- Tb2Co2I (P63/mmc): r²SCAN shear modulus 31.0 GPa, Young's modulus 79.5 GPa, Poisson ratio 0.28, density 7.99 g/cm³, hydrostatic bulk modulus 59.5 GPa, universal anisotropy index 0.36
- CaAg4F6 (P1): r²SCAN shear modulus 9.1 GPa, Young's modulus 26.1 GPa, Poisson ratio 0.44, density 6.16 g/cm³, hydrostatic bulk modulus 65.1 GPa, universal anisotropy index 9.4
- TaWCo6 (P-6m2): r²SCAN shear modulus 117 GPa, Young's modulus 300 GPa, Poisson ratio 0.28, density 12.7 g/cm³, hydrostatic bulk modulus 230 GPa, universal anisotropy index 0.20
- CeRuAsO (P4/nmm): r²SCAN shear modulus 55.4 GPa, Young's modulus 139 GPa, Poisson ratio 0.26, density 8.02 g/cm³, hydrostatic bulk modulus 85.3 GPa, universal anisotropy index 1.1